Computed values

When CdFe4Tb (space group P63/mmc) is calculated with PBE, the mean atomic volume is 15.4 Å³/atom.